Calculated properties

crystal, space group, theory, calculated Eg (direct) [eV]
ordered Cs1.5Rb0.25K0.25AuP, Cm, r2SCAN, 1.039